{"compound": "HfTiN2S", "space_group": "I4mm, No. 107", "system": "+1% biaxial strain in the (001) plane, other dimensions held", "method": "GLLB-SC", "calculated Eg (direct) [eV]": 1.925}
{"compound": "CaY3Pt4Zn2", "space_group": "C2", "method": "GGA-PBEsol", "calculated Eg [eV]": 0.00}